According to r2SCAN+rVV10, a bilayer of GaSe-type GaInS2 (S-In-Ga-S from the bottom) on GaSe with its upper layer shifted 1/6 of the cell's long diagonal from AbbA AccA stacking (sites lettered from the bottom, anions in capitals, strained to a common lattice, AbbA BaaB is at 1/3) (remark: not checked against measurements) has an energy vs. the AbbA BaaB stacking of 42.53 meV per unit cell, an interlayer separation measured between the facing planes of atoms of 3.556 Å and a potential step ΔV (upper minus lower vacuum) of 334.4 mV.